Simulation summary

compound	symmetry	system	functional	theoretical lowest direct bandgap [eV]
Ga2Al3P5	Cm	(010) surface, 7.7 Å film	HSE06@PBE	2.341